Simulation summary

| crystal | space group | case | method | result |
|---|---|---|---|---|
| CsVS2 | C2/c | (001) surface, 10.3 Å film | PBEsol | surface energy 0.68 J/m² |
| NaLiBe2As2 | P-3m1 | (11-20) surface, 5.7 Å film | r2SCAN | electron affinity χ 3.19 eV |